{"compound": "TiVMn4", "space_group": "P-3m1", "method": "HSE03", "DOS near EF (about ±0.4 eV) [states/eV per atom]": 0.997}
{"compound": "AlTe2", "space_group": "P-1", "method": "HSE06+D3", "incompressibility [GPa]": 13}
{"compound": "CuCoO4", "space_group": "Cmmm", "system": "in the IrCuO4 lattice", "method": "PBEsol+SOC", "net magnetic moment μ [μ_B/atom]": 0.41}
{"compound": "Ba3Pd2P4", "space_group": "C2/m", "method": "PET-OMat-S (machine-learned potential)", "E_f [eV per atom]": -0.92}
{"compound": "Al5NiPtBa", "space_group": "Imm2", "method": "PET-OMat-S (machine-learned potential)", "incompressibility [GPa]": 68}
{"compound": "MoWSn2Se8", "space_group": "P3m1", "method": "LDA", "DOS near EF (about ±0.4 eV) [states/eV per atom]": 0.297}
{"compound": "Ag2CdSnSTe3", "space_group": "Cc", "method": "LDA", "remark": "doubtful: it includes the strain energy of another functional's geometry", "E_f [eV per atom]": -0.16}
{"compound": "tetradymite-type Bi2Te2Se", "space_group": "R-3m", "system": "-0.75% uniaxial strain along [1-100]", "method": "HSE06+D3", "calculated Eg [eV]": 0.66, "experiment": "Bi2Te2Se (R-3m): band gap = 0.3 eV (n-type)"}
{"compound": "MgTl2P2", "space_group": "P63/mmc", "method": "r²SCAN", "incompressibility [GPa]": 51}
{"compound": "In5Au3Ag3Cu", "space_group": "P3m1", "method": "PET-OMat-S (machine-learned potential)", "E_f [eV per atom]": -0.03}
{"compound": "Au4TeSeS6", "space_group": "P1", "method": "HSE12", "calculated direct band gap [eV]": 2.149, "median optical transition energy E_med [eV]": 4.910}
{"compound": "Cu4AuRh", "space_group": "Pmmm", "system": "-3% isotropic strain within the (001) plane", "method": "r²SCAN", "DOS near EF (about ±0.2 eV) [states/eV per atom]": 0.638, "direction-averaged in-plane stress σip (positive for tension) [GPa]": -4.218}
{"compound": "AgRbLi2Te2", "space_group": "P4mm", "method": "GGA-PBEsol", "volume per atom [Å^3/atom]": 28.0}
{"compound": "Co2ClI5", "space_group": "Amm2", "method": "rev-vdW-DF2", "electron effective mass m* [mₑ]": 0.52}
{"compound": "Al2CuPt2CoTi2", "space_group": "P-4m2", "method": "N12", "remark": "not the ground state", "net magnetic moment μ [μ_B/atom]": 0.24}
{"compound": "TaV3B4", "space_group": "Cm", "system": "Imm2 order", "method": "PBEsol+DMFT", "largest screened d-shell local moment in the paramagnetic phase [μ_B]": 0.074, "instantaneous d-shell moment (maximum over sites) [μ_B]": 1.775, "m*/m_band": 1.160}
{"compound": "Al2Ru2Nd2C", "space_group": "C2/m", "method": "GGA-PBEsol", "volume per atom [Å^3/atom]": 18.5}
{"compound": "Ta2Mn2CSi2", "space_group": "I4/mmm", "method": "r²SCAN", "remark": "doubtful", "elastic modulus C44 [GPa]": 84.04, "ν_VRH": 0.251, "isotropic aggregate VP [km s⁻¹]": 6.106, "S-wave velocity of the polycrystalline material [km s⁻¹]": 3.521, "Debye temperature derived from elastic moduli [K]": 497.3}
{"compound": "Al4InN2P3", "space_group": "I-4m2", "method": "GGA-PBEsol", "calculated Eg [eV]": 0.00}
{"compound": "KCd2Hg2Sb3", "space_group": "R-3m", "method": "PET-MAD-S 1.6 (machine-learned potential)", "Voigt–Reuss–Hill shear modulus [GPa]": 14.10, "Hill Young's modulus EH [GPa]": 35.81, "elastic modulus C11 [GPa]": 66.99, "elastic modulus C12 [GPa]": 29.13, "elastic modulus C13 [GPa]": 10.17, "elastic modulus C33 [GPa]": 28.96}
{"compound": "CdAs2S4", "space_group": "R-3m", "method": "PET-MAD-S 1.6+D3(BJ) (machine-learned potential)", "lowest zone-centre optic mode frequency (negative when imaginary) [cm-1]": 44.33}
{"compound": "Ag3PSe4", "space_group": "Pmn2_1", "method": "GGA-PBEsol", "electron effective mass m* [mₑ]": 0.14}
{"compound": "ScNbInC", "space_group": "P-3m1", "method": "r²SCAN+SOC", "E_f [eV per atom]": -0.64}
{"compound": "NbCu", "space_group": "Pm-3m", "method": "WC", "E_f [eV per atom]": 0.19}